Computed values

According to r²SCAN, V2W2O11 (C2/m) has a largest {hkl} Wulff area fraction of 48 % and a particle sphericity from the Wulff construction of 0.71.